Calculations on the reaction O-H* + Ru(EtCp)2 → O-Ru(EtCp)* + EtCpH (Ru(EtCp)2 = bis(ethylcyclopentadienyl)ruthenium) at a full inhibitor layer of (dimethylamino)trimethylsilane (bound by SiMe3(NMe2) + H* → SiC3H9* + C2H7N; 2.8 per nm²) on amorphous SiO2 surface with an OH density of 4.1 nm⁻² (1.45 nm² surface unit cell) with optB88-vdW//r2SCAN+rVV10 (remark: not checked against measurements; a higher saddle may lie on the way; an unconfirmed saddle; one patch of a glass that a learned potential made; the slab has a lower form) yield an E_TS − E(separated reactants) of 3.20 eV and an activation energy E_a referenced to the adsorbed state of 4.07 eV. Calculations on the reaction Hf(NMe2)4 → C8H23HfN4* + H* (by C-H scission; Hf(NMe2)4 = tetrakis(dimethylamido)hafnium) at a full inhibitor layer of bis(dimethylamino)dimethylsilane (bound by SiMe2(NMe2)2 → SiC4H12N* + C2H6N*; 1.3 per nm²), less one molecule per cell, on bare W(110) (1.48 nm² cell) with rev-vdW-DF2//r2SCAN+rVV10 (remark: not checked against measurements) yield an E_TS − E(separated reactants) of -1.61 eV, an activation energy E_a referenced to the adsorbed state of 0.35 eV, an E_TS(inhibited) − E_TS(uninhibited), each at its best site of 1.43 eV and a reaction energy with the products still adsorbed, referenced to the separated reactants of -2.41 eV. With rev-vdW-DF2//r2SCAN+rVV10, we obtain for the reaction Ru(chd)(CO)3 → C9H7O3Ru* + H* (by C-H scission; Ru(chd)(CO)3 = tricarbonyl(1,3-cyclohexadiene)ruthenium) at a full inhibitor layer of ethanol (bound by EtOH → C2H5O* + ½ H2; 5.7 per nm²), less one molecule per cell, on clean ruthenium (0001) surface (1.57 nm² surface unit cell) (remark: not checked against measurements; an unconfirmed saddle; the inhibitors move aside, over an unknown barrier) an E_TS − E(separated reactants) of 0.55 eV, an activation energy E_a referenced to the adsorbed state of 1.16 eV and an E_TS(inhibited) − E_TS(uninhibited), each at its best site of 2.96 eV. Calculations on the reaction N-H* + RuCp2 → N-Ru(C5H5)* + CpH (RuCp2 = bis(cyclopentadienyl)ruthenium) at a full inhibitor layer of acetic acid (bound by AcOH + NH2* → C2H3O2* + NH3; 4.3 per nm²) on amorphous Si3N4 with 4.3 NH2 and 4.3 NH per nm² (1.16 nm² cell) with rev-vdW-DF2//r2SCAN+rVV10 (remark: not checked against measurements; its edge-sharing tetrahedra may be unusually reactive; one patch of a glass that a learned potential made; the slab has a lower form) yield an E_TS − E(separated reactants) of 2.74 eV, an activation energy E_a referenced to the adsorbed state of 3.41 eV, an E_TS(inhibited) − E_TS(uninhibited), each at its best site of 1.01 eV, a reaction energy with the products still adsorbed, referenced to the separated reactants of 1.68 eV and an overall reaction energy, separated reactants to separated products of 2.86 eV. Calculations on the reaction O-H* + Hf(MeCp)2Me2 → O-Hf(MeCp)Me2* + MeCpH (Hf(MeCp)2Me2 = dimethylbis(methylcyclopentadienyl)hafnium) at a full inhibitor layer of aniline (bound by aniline + OH* → C6H6N* + H2O; 4.2 per nm²), less one molecule per cell, on amorphous HfO2 surface with an OH density of 6.7 nm⁻² (1.19 nm² surface unit cell) with optB88-vdW//r2SCAN+rVV10 (remark: not checked against measurements; a surface atom is drawn up, over an unknown barrier; an unconfirmed saddle; one patch of a glass that a learned potential made) yield an E_TS − E(separated reactants) of 1.69 eV, an activation energy E_a referenced to the adsorbed state of 2.74 eV and an E_TS(inhibited) − E_TS(uninhibited), each at its best site of 1.90 eV. With rev-vdW-DF2 on r2SCAN+rVV10 geometries, we obtain for the reaction Ti-O + H2O → Ti-OH + H-O of one molecule with one Ti-O bond in amorphous TiSi2O6 (at one 2.18 Å bond picked for a low transition state and for a low product, with the attacked Ti bonded to 6 O, and the leaving O to 3 Ti at angles of 92° and 98° to the bond) (remark: barely checked against measurements; a learned potential made the glass; other bonds change too; probably about 0.2 eV too low, to judge by coupled cluster on molecules; the search is unsure in glasses with a metal) a saddle-point energy (isolated molecule + pristine glass taken as zero) of -0.36 eV and an E_a (from the molecule's lowest state next to the bond) of 0.52 eV. Calculations on the reaction HfCp(NMe2)3 → Hf(C5H5)(NMe2)2* + NMe2* (HfCp(NMe2)3 = (cyclopentadienyl)tris(dimethylamido)hafnium) at a full inhibitor layer of hexanethiol (bound by HexSH → C6H13S* + ½ H2; 6.1 per nm²) on clean copper (111) surface (1.48 nm² surface unit cell) with r2SCAN+rVV10 (remark: not checked against measurements; a surface atom is drawn up, over an unknown barrier; from a constrained structure, not a true saddle; its electronic state is in doubt) yield an E_TS − E(separated reactants) of 3.80 eV, an activation energy E_a referenced to the adsorbed state of 4.30 eV and an E_TS(inhibited) − E_TS(uninhibited), each at its best site of 4.57 eV. Calculations on the reaction GaCl3 → GaCl2* + Cl* on amorphous Al2O3 with 7.2 OH per nm² (1.11 nm² cell) with optB88-vdW//r2SCAN+rVV10 (remark: r2SCAN+rVV10 missed its lab check on barriers; a higher saddle may lie on the way; one patch of a glass that a learned potential made; other bonds change too; the slab has a lower form) yield an E_TS − E(separated reactants) of -1.65 eV.